Simulation summary

InGa4P4Sb (Imm2)
functional: DFT-PBEsol
bulk modulus: 71 GPa

strontium digermanide (#166), V_Sr×, 24-atom supercell, Ge-rich conditions
functional: PET-OMAD-S (machine-learned potential)
defect formation energy: 0.9 eV

CsCl-type TmCd (Pm-3m)
functional: DFT-PBEsol
density of states within about 0.4 eV of the Fermi level: 3.808 states/eV per atom
spin polarisation near the Fermi level: -83.79 %
largest spin moment on one atom: 1.292 μB

MgSbSe₂I (100) (#12), 13.2-Å-thick slab
functional: DFT-PBEsol
surface energy: 0.3 J/m²

chromium(III) oxide chloride (#59), atomically thin sheet, thickness of 2 layers
functional: r2SCAN+rVV10
cleavage energy: 0.3 J/m²

Ge₂C (110) (#141), 14.7-Å-thick slab
functional: rMS-RPBEl
work function: 4.9 eV

PdAl2 (Fm-3m), (110) surface, 18.7 Å film
functional: DFT-HSE06
work function: 4.4 eV

Ga₂AlB₂P₅ (010) (#8), 3.5-Å-thick slab
functional: MS1
remark: doubtful: it includes the strain energy of another functional's geometry
surface energy: 0.7 J/m²